Computed values

| Compound | Case | Theory | Remark | Log10 of the uptake rate on W(110) over that on Si3N4 (150 °C) | Log10 of the uptake rate on W(110) over that on Si3N4 (250 °C) | Log10 of the uptake rate on W(110) over that on Si3N4 (350 °C) |
|---|---|---|---|---|---|---|
| bare W(110) vs. amorphous Si₃N₄ (4.3 nm⁻² NH₂, 4.3 nm⁻² NH) | initial uptake of tetrakis(dimethylamido)hafnium after the inhibitor bis(dimethylamino)dimethylsilane (100 Pa; a layer with a one-molecule gap in each cell wherever it stays), precursor partial pressure 10 Pa | transition-state theory on rev-vdW-DF2//r²SCAN+rVV10 (no better than guessing on published processes) | this method missed its lab check on sticking probabilities; first steps on ideal surfaces, not a film's selectivity; one patch of a glass that a learned potential made; the slab has a lower form; this approach missed its lab check on selectivity; uptake on W(110) may be too high | 3.5 | 4.9 | 5.8 |